Formula, Symmetry, Method, Resistivity times mean free path along worst axis [×10⁻¹⁶ Ω m²]
BaCa2MgAg4, R-3m, r2SCAN, 22.4